Crystal  Space group  Method  Atomic volume [A^3/atom]
tetragonal Zr$_{2}$CoRh$_{5}$  P4/mmm  r²SCAN  15.0
tetragonal LiSr$_{2}$FeN$_{2}$  P4$_{2}$/mnm  r²SCAN  18.2
rhombohedral ZnSiN$_{2}$  R$\bar{3}$m  r²SCAN  8.5
Cu2MnHfS4  Pna21  r2SCAN+rVV10  17.8
monoclinic BiMoS$_{3}$  P2$_{1}$/c  r2SCAN+rVV10  20.3
tetragonal YCo$_{4}$Ga$_{8}$  I4/mmm  r²SCAN  14.2
Ag5PO4  Pmn21  r²SCAN  13.8
rhombohedral Al$_{2}$HfSe$_{5}$  R3m  r2SCAN+rVV10  23.8
monoclinic CoMn$_{2}$S$_{3}$  C2  r2SCAN+rVV10  19.9
CoPd2ZrO6  P-1  r2SCAN+U  11.0
La6NbNi  P63/mmc  r²SCAN  30.5
rhombohedral In$_{2}$AlN$_{2}$  R$\bar{3}$m  r²SCAN  15.9